Crystal & Symmetry & Case & Method & Remark & Result \\
\hline
SiGeC2 & P3m1 & at 4 GPa & MS0 & - & average electron effective mass 0.39 m₀ \\
Zn4AlGaO7 & P63/mmc & - & ωB97X & - & calculated min. direct gap 8.161 eV \\
Sc$_{4}$Co$_{2}$PdZn & R-3m & spins alternating (10-10) planes & vdW-DF2 & doubtful: it includes the strain energy of another functional's geometry & E − E(FM start) -6.92 meV per Co atom \\
CHN$_{5}$O$_{3}$ & Cc & -1.6% uniaxial strain along [001] & r²SCAN+D3(BJ) & doubtful & average electron effective mass 8.34 m₀ \\
Li2TiF6 & P42/mnm & at 3 GPa & DFT-HSE06 & - & calculated min. direct gap 6.780 eV \\
PoBiBr & P3m1 & - & PET-MAD-S 1.6+D3(BJ) (machine-learned potential) & - & compression modulus 25 GPa \\
Au$_{2}$Ag$_{2}$Ga & P4/mbm & -3% uniaxial strain along [110], other dimensions held & DFT-PBEsol & - & near-Fermi-level density of states (DOS, window half-width ≈ 0.2 eV) 0.319 states/eV per atom; uniaxial stress (tension positive) -5.759 GPa \\
TaNbPdTe$_{6}$ & Cm & - & MS-B86bl & doubtful: it includes the strain energy of another functional's geometry & E$_{f}$ -0.40 eV atom⁻¹ \\
PtNi2Si & I-4m2 & - & MACE-MPA-0 (machine-learned potential) & - & compression modulus 230 GPa \\
C$_{38}$H$_{22}$ & P2$_{1}$/c & - & r²SCAN+D3(BJ) & doubtful: the cell isn't fully relaxed & average electron effective mass 3.27 m₀ \\
Li$_{3}$N & P6/mmm & -1% biaxial strain in the (0001) plane & AM05 & without LO-TO splitting & highest optical phonon frequency at Γ 668 cm-1 \\
Nb$_{4}$ZnSnC$_{2}$ & P-6m2 & - & DFT-r2SCAN & - & V/N 15.2 Å^3/atom \\
ZrTi4Se10 & P-3m1 & - & r²SCAN+rVV10 & - & E$_{f}$ -1.35 eV atom⁻¹ \\
FeNi$_{4}$Zn$_{3}$ & P4/mmm & +2% biaxial strain in the (001) plane & BEEF-vdW & - & V/N 12.2 Å^3/atom \\
Ti$_{6}$Fe$_{2}$Co$_{3}$Ir & I4mm & -4.5% biaxial strain in the (110) plane & DFT-PBEsol & - & V/N 12.6 Å^3/atom \\
TaCrNi$_{6}$ & Pmm2 & - & DFT-PBEsol & - & E$_{f}$ -0.19 eV atom⁻¹ \\